{"compound": "TiO2/SiO2 superlattice (rutile phase, (101) stacking)", "system": "space group P21, 1 then 1 cation planes repeated, stress-free, crystal axes of the rutile prototype", "method": "r2SCAN+rVV10", "remark": "not checked against measurements; the cell is polar, so this may be a frozen ferroelectric's response; undoped rutile TiO2 comes out much too soft", "P_ionic from formal oxidation states [μC cm⁻²]": 11.2}
{"compound": "polar orthorhombic (Pca21) ZrO2 with N on 3.12% of the anion sites and compensating vacancies on 1.56% of the O sites", "system": "(001) film at +2% biaxial strain, Zr32O61N2 cell, single domain, axis 1 the long one and 3 along the polarization as counted from fluorite", "method": "DFT-PBEsol", "remark": "not checked against measurements", "elastic constant C44 [GPa]": 74, "elastic constant C55 [GPa]": 65, "elastic constant C66 [GPa]": 91}
{"compound": "reaction MoCl* + H* → Mo* + HCl* on Mo/Si-terminated tetragonal MoSi2(110)", "method": "harmonic transition-state theory on optB88-vdW//rev-vdW-DF2", "remark": "the same calculation in rev-vdW-DF2 missed its lab check on barriers; a lower minimum lies just before the saddle", "log10 k_fwd (s⁻¹ per site, unit coverages) at 200 °C": -10.3, "log10 k_fwd (s⁻¹ per site, unit coverages) at 300 °C": -6.3, "log10 k_fwd (s⁻¹ per site, unit coverages) at 400 °C": -3.5}
{"compound": "Si substituting for Hf at the 180° domain wall on (110) in ferroelectric orthorhombic (Pca2_1) Hf0.5Zr0.5O2", "system": "with the tetragonal pattern reversed and the polar layers in register, cations ordered in planes that alternate along c, charge 0, defect at (0, 0, 0) of the non-polar parent's cell, one defect per 74 Å² of wall", "method": "r2SCAN+rVV10", "remark": "not checked against measurements", "energy difference between the two domains (absolute value) [eV]": 0.000}
{"compound": "gas-phase dissociative electron attachment e⁻ + V(O)Me3 → VMe3⁻ + O", "method": "PBE0-D3(BJ)//ωB97X-D3(BJ)", "remark": "not checked against measurements", "thermodynamic threshold (T = 0 K) [eV]": 5.28}
{"compound": "the transition state for diffusion of N into the Ru(0001) surface", "system": "the most weakly bound atom of an adsorbed layer of 5.2 N atoms/nm² (3 per cell), with the others left on the surface, between its most stable site on the surface and that up to 2.15 Å deep", "method": "rev-vdW-DF2", "frequency ν of the softer of the two N vibrations perpendicular to the diffusion path, host held fixed [cm-1]": 500, "N vibrational frequency (higher of two transverse modes, frozen lattice) [cm-1]": 786}
{"compound": "am-InGaZnO4 with a surface OH concentration of 6.9 per nm²", "system": "C atom (in C6H17N2OZr; bonded to 2 H, N and C; one of 2 alike) of the adsorbed product of the step O-Zr(NEtMe)3* + H2O → O-Zr(NEtMe)2(OH)* + HNEtMe (earlier: Zr(NEtMe)4 binds at O-H and loses NEtMe as HNEtMe), surface coverage 0.86 nm⁻²", "method": "PBEsol ΔSCF on r2SCAN+rVV10 geometries", "remark": "its lab check passed, but had no case like this; one small patch, and a learned potential made the glass; the surface is metastable, as it has a lower form; the product may have lower forms", "C 1s BE (vs. E_vac of the adsorbate-free surface, one-point calibration to experiment) [eV]": 290.51}
{"compound": "amorphous SiO2 with 4.1 OH per nm²", "system": "reaction O-H* + MoO2Cl2 → O-MoO2Cl* + HCl at a full inhibitor layer of 1,3-diisopropylimidazol-2-ylidene (bound by IiPr + H* → C9H17N2*; 0.7 per nm²), 1.45 nm² cell", "method": "optB88-vdW//r2SCAN+rVV10", "remark": "not checked against measurements; from a constrained structure, not a true saddle; one patch of a glass that a learned potential made; the slab has a lower form", "transition-state energy relative to the separated reactants [eV]": -0.64, "activation energy from the adsorbed state [eV]": 0.87}
{"compound": "gaseous As(SH)", "system": "name: (sulfanyl)arsenic", "method": "r2SCAN-D4//ωB97X-D3(BJ)", "remark": "not checked against measurements", "IE_v [eV]": 8.32, "AIE [eV]": 8.24, "vertical electron affinity EA_v [eV]": 1.22, "AEA [eV]": 1.29, "vertical detachment energy (VDE) of the anion [eV]": 1.31}
{"compound": "p(2×2) asymmetric-dimer reconstruction of clean Si(100)", "system": "reacted ZrCl4 (split into Cl2Zr (on Si) and 2 × Cl (on Si)), surface coverage 0.85 nm⁻²", "method": "r2SCAN on r2SCAN+rVV10 geometries", "remark": "other products may be lower", "adsorption-induced vacuum level shift ΔE_vac (relative to the surface without adsorbate) [eV]": 0.29}
{"compound": "TiN(100) (clean surface)", "system": "C atom (in C4F6; bonded to F and 2 C; one of 2 alike) of reacted octafluorocyclobutane (split into C4F6 (on Ti) and 2 × F (on Ti)), surface coverage 0.86 nm⁻²", "method": "r2SCAN on r2SCAN+rVV10 geometries", "remark": "other products may be lower; a charge-transfer final state, so the main line may lie higher", "Bader atomic charge q(C) in the core-hole final state, hole charge counted [e]": -0.35, "Bader electrons gained by the adsorbate upon core-hole creation (overestimates the charge transfer)": 0.94}
{"compound": "clean GaAs(001)-c(4×4)β surface", "system": "reaction Al(CH3)3(g) → Al(CH3)2* + CH3* (dissociative adsorption) at the two atoms of one dimer (bare As and bare As), site: central dimer of a block, cell area: 1.28 nm²", "method": "HSE06-D3(BJ)//r2SCAN+rVV10", "remark": "not checked against measurements", "E_ads before reaction (negative = bound) [eV]": -0.83, "reaction energy relative to the separated reactants [eV]": -1.41}
{"compound": "Cl adatom on a bare GaN(10-10) slab", "system": "coverage of 1.01 nm⁻²", "method": "r2SCAN+rVV10", "adsorbate charge state from Bader charge analysis (net charge, electron gain negative) [e]": -0.62, "adsorption-induced change in vacuum level, ΔE_vac [eV]": 0.58, "modulus of the adsorbate's Hirshfeld-projected spin magnetic moment [μB]": 0.03}
{"compound": "the reaction SiF4* → SiF3* + F* on Mo(321)", "method": "harmonic transition-state theory on rev-vdW-DF2", "remark": "this method missed its lab check on barriers; the saddle is mainly another motion than the bond's breaking", "log₁₀ of the forward rate constant k_f (s⁻¹) at 200 °C": 10.8, "log₁₀ of the forward rate constant k_f (s⁻¹) at 300 °C": 11.0, "log₁₀ of the forward rate constant k_f (s⁻¹) at 400 °C": 11.1, "log10 k_b (s⁻¹ per site, unit coverages) at 300 °C": -4.1, "log10 of the reactive sticking coefficient at 300 °C": -1.7}
{"compound": "gaseous AlH3", "system": "name: aluminium trihydride", "method": "r2SCAN-D4//ωB97X-D3(BJ)", "AIE [eV]": 10.17}
{"compound": "wurtzite ZnO", "space_group": "P63mc", "system": "O vacancy (V_O), charge +1, spin 1/2, about C3v symmetry, nucleus: Zn with 3 O at 1.93 to 1.94 Å, with the most spin, mean of 3 alike", "method": "DFT-HSE06", "remark": "this charge is never the stable one; the isotropic part lacks core polarization", "isotropic hyperfine coupling constant of ⁶⁷Zn [MHz]": 68.6, "⁶⁷Zn dipolar hyperfine coupling T (A∥ = a_iso + 2T) [MHz]": 5.62}
{"compound": "Ti(CH3NCH2)(N(CH3)2) adsorbed on Si-terminated C54-TiSi2(111)", "method": "optB88-vdW//rev-vdW-DF2", "remark": "the same calculation in rev-vdW-DF2 missed its lab check", "formation energy w.r.t. Ti(s) + CH4(g) + NH3(g) + H2(g) [eV]": 1.74}
{"compound": "isolated O⁰–Cd⁰ atom pair", "system": "lowest state found, referenced to the free atoms", "method": "scalar-relativistic MP2", "remark": "not checked against measurements", "interaction potential at an internuclear distance of 0.2 Å [eV]": 7265.9, "interaction potential at an internuclear distance of 0.25 Å [eV]": 4498.6, "interaction potential at an internuclear distance of 0.3 Å [eV]": 2936.7, "interaction potential at an internuclear distance of 0.35 Å [eV]": 2018.6, "interaction potential at an internuclear distance of 0.4 Å [eV]": 1447.7, "interaction potential at an internuclear distance of 0.45 Å [eV]": 1061.2}
{"compound": "dissociative electron attachment to gas-phase CF3SO3H yielding F⁻ and CF2SO2OH", "system": "parent molecule: trifluoromethanesulfonic acid", "method": "B2GP-PLYP-D3(BJ)//ωB97X-D3(BJ)", "remark": "not checked against measurements", "thermodynamic threshold (T = 0 K) [eV]": 1.77}
{"compound": "amorphous InGaZnO_x (In/Ga/Zn molar ratio 2/1/2)", "system": "O atom (bonded to 1 In and 3 Zn; 3.14 Å from the defect) at interstitial H (charge -1; as H on metal; nearest metals Zn at 1.7 Å, In at 1.8 Å, In at 2.4 Å, In at 3.1 Å and Zn at 3.6 Å)", "method": "DFT-r2SCAN", "remark": "not checked against measurements; a learned potential made the glass; usually not the lowest form at this charge; without the cell's charged background, about 0.2 eV higher per unit of positive charge; with the core hole its sign may differ", "initial-state O 1s core-level shift (CLS) from the mean O binding energy in the defect-free film [eV]": -0.21, "initial-state ΔBE(O 1s) vs. the same atom without the defect [eV]": -0.12}
{"compound": "vacant Si site near the boundary between Si4O5N2 and a Si(001) substrate", "system": "site with 4 bonded Si neighbours, 5.0 Å into Si from interface 2", "method": "HISS", "remark": "one site in one model; the defect moves or rebonds away from this site; a nearby site is lower; a lower state of another sort isn't counted; the same calculation in HSE06 missed its lab check", "Fermi energy relative to the Si VBM at which charge states 0 and -1 are equally stable [eV]": 0.68}
{"compound": "reaction Rh(C2H4)2Cp(g) + 1/4 CH3OH(g) → Rh(s) + 2 C2H4(g) + 5/2 C2H2(g) + 1/4 CO(g) + 1/2 H2(g)", "method": "ωB97M(2) with measured sublimation enthalpies", "remark": "the same calculation in ωB97M-V missed its lab check", "enthalpy change of the reaction at 298 K [eV]": 5.38}
{"compound": "gas-phase reaction Zr(O)H2⁻ → ZrH2 + O⁻", "method": "ωB97M-V//ωB97X-D3(BJ)", "remark": "not checked against measurements", "dissociation energy (T = 0 K) [eV]": 7.69}
{"compound": "thermal ABC-type ALD of NbSi2 (A = NbBr5, B = SiH4, C = H2) on Si-terminated NbSi2(10-12)", "system": "doses: 10 Pa for 2 s then 100 Pa for 10 s then 100 Pa for 10 s, with 5 s purges", "method": "a mean-field microkinetic model on rev-vdW-DF2 (worse than guessing on published processes)", "remark": "this model missed its lab check; some by-products' volatility is assumed; whether it grows is reversed if a metal atom can join or leave the film with one halogen; saturation is unsure, as dense layers rebuild the surface; no growth of NbSi2; that may be false, as this functional puts deposition too far uphill; the outcome rests on a by-product's vapour pressure, which is very unsure", "net growth per cycle (GPC) of Nb at 100 °C [atoms/nm²]": 0.00, "net growth per cycle (GPC) of Si at 100 °C [atoms/nm²]": 0.00}